Calculations on a silver substitutional on gallium in monoclinic Ga2O3 (on the Ga site with 6 O neighbours at a mean 2.00 Å, net spin 2 μB at charge 0 and 1 μB at charge -1) with HISS + one-dimensional multiphonon theory with HSE06 coupling (remark: from an extrapolated curve; depends on where the coupling is taken; such values missed their lab check badly, and real capture can be far faster) yield an electron capture cross section by direct multiphonon emission at 300 K for the defect in charge state 0 of 2.3e-21 cm².
Calculations on Ga on Hf's site in HfZrO4 [Pc] (net spin 1 μB at charge -2 and 0 μB at charge -3) with HSE06 + one-dimensional multiphonon theory (remark: one charge is never the lowest (negative U); the same atoms are lower as another defect; such values missed their lab check badly, and real capture can be far faster) yield an electron capture cross section by direct multiphonon emission at 300 K for the defect in charge state -2 of 7.1e-20 cm², an electron capture cross section by direct multiphonon emission at 150 K for the defect in charge state -2 of 1.3e-21 cm², an electron capture cross section by direct multiphonon emission at 450 K for the defect in charge state -2 of 5.3e-19 cm², an electron trapping coefficient at 300 K via direct multiphonon emission, trap charge state -2 prior to capture of 6.1e-13 cm³/s and an activation energy of the electron capture cross-section near 300 K, charge state -2 of 0.14 eV.